PtCu2 (Fm-3m) | DFT-PBE | volume: 16.6 Å³ per atom